At the phonons alone in PBEsol, at 300 K level, NaOs2Si2 [I4/mmm] shows a mean free path of electrons at 300 K of 11.0 nm.
According to r²SCAN+rVV10, CsTi2Bi2N [P4/mmm] has a computed band gap of 0.00 eV.
At the r²SCAN+rVV10 level, SrSnGeSe4 [Ama2] shows a computed band gap of 1.47 eV.
According to DD-r²SCANH with spin-orbit coupling, Cu3In3Se4Br4 [P-4] has a computed band gap of 1.52 eV.
At the r²SCAN+rVV10 level, Sr3Hg2 [P4/mbm] shows a density of 6.21 g/cm³, an energy above competing phases of 11 meV/atom, a cohesive energy of 1.94 eV/atom and a states at Fermi level of 0.80 per eV per atom.
At the r²SCAN+D4 level, ZrNBr [Pmmn] shows a lowest optical vibration of 51 cm⁻¹, a highest vibration at Γ, with the longitudinal shift of 703 cm⁻¹ and a total width of the hyperbolic ranges of 341 cm⁻¹.
At the DFT (r2SCAN) level, cubic CdO2 [Pa-3] shows a computed band gap of 1.91 eV.
According to hybrid DFT (HSE06), Cs3Na2TaO5 [C2/c] has a computed band gap of 4.19 eV.
At the DFT (r2SCAN) level, Ti3Cr3BP2 [P-62m] shows a density of 5.60 g/cm³, an energy above competing phases of 28 meV/atom, a cohesive energy of 4.99 eV/atom and a states at Fermi level of 0.64 per eV per atom.
According to r²SCAN+D4, AcOBr [P4/nmm] has a net magnetic moment of 0.00 μB/atom.
At the hybrid DFT (HSE06) level, Hg2GeS4 [P-42m] shows a computed least direct gap of 1.91 eV.
According to r²SCAN, quasi-harmonic to first order, antifluorite Mg2C has a mean linear thermal expansion at 300 K by r2SCAN of 13.9 10⁻⁶/K, a mean linear thermal expansion from 300 to 1000 K by r2SCAN of 16.0 10⁻⁶/K and a mean Grüneisen parameter at 300 K by r2SCAN of 1.62.
According to r²SCAN+rVV10, PbBrCl3 [P-1] (remark: without LO-TO splitting) has a highest zone-center phonon frequency of 296 cm-1.
At the r²SCAN+D3 level, BaPtCl6 [R-3m] shows a computed band gap of 1.76 eV.
At the r²SCAN+D4 level, Zr2Te3 [P3m1] shows a density of 6.73 g/cm³ and a states at Fermi level of 0.702 per eV per atom.
At the a calculation of effective masses (r²SCAN on HSE06's structure, without spin-orbit coupling) level, LiAlO2 [I-42d] shows a mean hole mass of 5.79 mₑ, a density-of-states mass of the electrons of 0.48 mₑ, an electron mass in the lightest direction of 0.45 mₑ, an electron mass in the heaviest direction of 0.50 mₑ, an electrons' distance to the next band at their edge of 1.51 eV and a density-of-states mass of the holes of 13.61 mₑ.
According to DFT (r2SCAN), CsVWO6 [P1] (remark: without LO-TO splitting) has a highest zone-center phonon frequency of 970 cm-1.
According to DFT (r2SCAN), NaSrNiGa [Cmcm] has a volume of 29.4 Å³/atom.
According to DFT (r2SCAN), ZnV2O6 [Amm2] has a density of 4.31 g/cm³, an energy above competing phases of 152 meV/atom and a cohesive energy of 5.28 eV/atom. When ZnV2O6 (C2) is measured, the density is 4350 kg/m³.
At the r²SCAN+rVV10 level, HP-Bi2O3 [P31c] shows a net magnetic moment of 0.00 μB/atom.
According to DFT (r2SCAN), Pd2B [Pnnm] has a share of sunlight that a flat surface absorbs of 46 %, a plasmonic quality −ε1/ε2 at 633 nm of 0.00, a reflectance at 633 nm of 39 %, a transmittance of daylight through a film 10 nm thick of 32 %, a contrast of the reflectance between polarisations at 633 nm of 12 points and a ratio of the second-greatest to the greatest of the three principal plasma energies of 0.85.
According to DFT (r2SCAN), Rb3SiF7 [P4/mbm] has a density of 3.83 g/cm³, an energy above competing phases of -5 meV/atom and a cohesive energy of 4.51 eV/atom.
At the r²SCAN+rVV10 level, CaBeC [Pnma] shows a volume of 13.7 Å³/atom.
According to DFT (r2SCAN), LiNiSb [P-43m] has a width of the hyperbolic range of photon energy of 0.00 eV, a chroma C* of 24, a lightness L* of 73, a redness a* of 6, a yellowness b* of 24 and a least plasma energy over polarisations of 3.92 eV.